Q: What does HSE06 give for Mg2Au4CuSn (space group R-3m)?
A: The calculated band-gap energy is 0.00 eV.

Q: What does vdW-DF-cx give for Y substituting for Hf (6-fold site) in Hf3Si2 (space group P4/mbm) (1 in 18) (remark: doubtful: it includes the strain energy of another functional's geometry)?
A: The ΔE_sub is 0.59 eV.

Q: What does optB88-vdW give for Ga substituting for Ir in B2 IrAl (space group Pm-3m) (1 in 16) (remark: doubtful: it includes the strain energy of another functional's geometry)?
A: The ΔE_sub is 2.75 eV.

Q: What does PET-OMAD-S+D3(BJ) (machine-learned potential) give for monoclinic Ca1 Cd1 I4 (space group C2/m, No. 12)?
A: The average volume per atom is 34.0 Å3/atom.

Q: What does PBEsol give for orthorhombic Al3 Cu1 Ir4 (space group Fmmm, No. 69) (remark: doubtful)?
A: The N(E) within ~0.4 eV of EF is 0.403 states/eV per atom.

Q: What does HSE06 give for Gd2CuPtAl8Ge4 (space group C2/m) (remark: doubtful: it includes the strain energy of another functional's geometry)?
A: The ΔH_mix relative to GdPtAl4Ge2 (R-3m) and GdCuAl4Ge2 (R-3m) is -4.662 meV per atom.

Task: estimate the r2SCAN+D3(BJ)-ATM result for Ag substituting for Mo in wolframite-type MgMoO4 (space group P2/c) (1 in 4).
Answer: ΔE_sub 12.22 eV

Q: What does PET-OMat-S (machine-learned potential) give for Ru substituting for Ir in Zr5Ir3 (space group P63/mcm) (1 in 12)?
A: The ΔE_sub is 0.91 eV.

Task: estimate the r2SCAN+rVV10 result for a sheet of Bi2PoSe2 (space group R3m) (3 layers) (remark: doubtful).
Answer: WF 6.19 eV

Task: estimate the SevenNet-l3i5+D3(BJ) (machine-learned potential) result for a neutral v_Cs center (next to 7 Au) in orthorhombic Ag1 Au3 Cs4 (space group Pmm2, No. 25) (32-site supercell, all Δμ = 0 relative to the elemental phases) (remark: doubtful: it relaxed to a cell whose proportions differ from the given one's by over 8%).
Answer: formation enthalpy 0.94 eV

Task: estimate the PBEsol result for orthorhombic copper sesquioxide (space group Fdd2, No. 43).
Answer: average volume per atom 9.7 Å3/atom

Task: estimate the HSEsol result for the (11-20) rhombohedral Mg1 Pb3 S5 Sn1 surface (space group R3m, No. 160) (film thickness 8.1 Å) (remark: doubtful: the cells may differ in a second way, such as a distortion that only some of them made, so their differences needn't come from the stated change).
Answer: calculated band-gap energy 2.03 eV